Calculated properties

With PBE, we obtain for the Si2 W1 Zr1(010) surface (Pmc2$_{1}$, No. 26) (5.0 Å thick film) a density of states N(E) averaged over approximately E$_{F}$ ± 0.2 eV of 0.506 states/eV per atom.

With PBE, we obtain for rock-salt InAs (Fm-3m) a density of states N(E) averaged over approximately E$_{F}$ ± 0.2 eV of 0.598 states/eV per atom and an average Fermi velocity of 8.066 10⁵ m/s.

With rev-vdW-DF2, we obtain for the Ge1 Ni1 Pd1(100) surface (P4/nmm, No. 129) (9.1 Å thick film) a density of states N(E) averaged over approximately E$_{F}$ ± 0.2 eV of 0.381 states/eV per atom.

With PBE, we obtain for NiAs-type TiS a density of states N(E) averaged over approximately E$_{F}$ ± 0.2 eV of 0.622 states/eV per atom and an average Fermi velocity of 2.658 10⁵ m/s.

Calculations on the Si2 Zr1(001) surface (Fddd, No. 70) (6.7 Å thick film) with PBEsol yield a density of states N(E) averaged over approximately E$_{F}$ ± 0.2 eV of 0.731 states/eV per atom.

With PBEsol, we obtain for the Co1 Cu1(11$\bar{2}$0) surface (P$\bar{6}$m2, No. 187) (3.7 Å thick film) a density of states N(E) averaged over approximately E$_{F}$ ± 0.2 eV of 1.077 states/eV per atom, a spin polarization around the Fermi energy of -62.97 % and a largest local magnetic moment (spin contribution) of 1.872 μ_B.

With PBE, we obtain for a (111) film of Cu1 Ni3 (approximately 8 Å thick) a density of states N(E) averaged over approximately E$_{F}$ ± 0.2 eV of 1.300 states/eV per atom, a spin polarization around the Fermi energy of -67.34 % and a largest local magnetic moment (spin contribution) of 0.536 μ_B.

Calculations on the Mo5 W2(0001) surface (R$\bar{3}$m, No. 166) (6.3 Å thick film) with PBEsol yield a density of states N(E) averaged over approximately E$_{F}$ ± 0.2 eV of 0.990 states/eV per atom.

With PBEsol, we obtain for the (110) surface of ZrTiSi4 (F222) (4.2 Å film) a density of states N(E) averaged over approximately E$_{F}$ ± 0.2 eV of 0.437 states/eV per atom.

Calculations on a (100) film of Co2 Ru1 (t$_{film}$ ≈ 9 Å, surface ∥ parent {10-12}_hex, Ir replacing the outermost Co) with PBEsol yield a density of states N(E) averaged over approximately E$_{F}$ ± 0.2 eV of 1.407 states/eV per atom, a spin polarization around the Fermi energy of -8.74 % and a largest local magnetic moment (spin contribution) of 1.475 μ_B.

Calculations on the (010) surface of WMo (Cmmm) (11.1 Å film) with PBEsol yield a density of states N(E) averaged over approximately E$_{F}$ ± 0.2 eV of 0.785 states/eV per atom.

Calculations on Cu1 O2 Sn1 (P4mm, No. 99) with PBE+D3(BJ)+U yield a density of states N(E) averaged over approximately E$_{F}$ ± 0.2 eV of 0.489 states/eV per atom.

Calculations on As2 Pb1 Pd2 (P4/nmm, No. 129) with PBEsol yield a density of states N(E) averaged over approximately E$_{F}$ ± 0.2 eV of 0.456 states/eV per atom.

With PBE, we obtain for the Ge1 Ni2 Si1(100) surface (Pmn2$_{1}$, No. 31) (6.7 Å thick film) a density of states N(E) averaged over approximately E$_{F}$ ± 0.2 eV of 0.435 states/eV per atom.

With r2SCAN, we obtain for FeB-type LaSi a density of states N(E) averaged over approximately E$_{F}$ ± 0.2 eV of 0.830 states/eV per atom.

Calculations on the (010) surface of Hf2CN (Pmmn) (9.2 Å film) with PBEsol yield a density of states N(E) averaged over approximately E$_{F}$ ± 0.2 eV of 0.148 states/eV per atom.